* VRuRhZn in F-43m, (110) surface, 6.3 Å film: DFT-HSE06 E_vac − E_F 4.55 eV
* IrMgO4 in P2_1/c, (001) surface plane, 5.0 Å thick layer: DFT (LDA) E_vac − E_F 5.72 eV
* Cu3AgNi in R3m, (11-20) surface plane, 5.2 Å thick layer: DFT-r2SCAN E_vac − E_F 4.29 eV
* InNi2La in P6_3/mmc, (11-20) surface plane, 11.0 Å thick layer: DFT-PBEsol E_vac − E_F 3.59 eV
* CaY3Bi4 in P2/c, (010) surface, 8.8 Å film: DFT-r2SCAN E_vac − E_F 4.30 eV
* MoNb4 in I4/m, (110) surface plane, 20.6 Å thick layer: HSE12 E_vac − E_F 3.69 eV
* Nb4Ta2CN5 in C2/m, (100) surface plane, 5.6 Å thick layer: DFT (LDA) E_vac − E_F 3.55 eV
* ReW2S4Se2 in Cm, two-dimensional structure, 2 monolayers: DFT-r2SCAN (remark: doubtful) E_vac − E_F 4.17 eV
* Hf6In2N in P-3m1, (0001) surface, 5.1 Å film: r2SCAN+SOC E_vac − E_F 4.34 eV
* Rh4Ir5 in Immm, (001) surface plane, 11.4 Å thick layer: r2SCAN+SOC E_vac − E_F 5.48 eV
* In5NiPd4 in P4/mmm, (110) surface plane, 4.5 Å thick layer: DFT-PBEsol E_vac − E_F 4.54 eV
* AsP, Ge substituting for As in a sheet, 25% Ge: DFT-HSE06 (remark: doubtful) E_vac − E_F 5.28 eV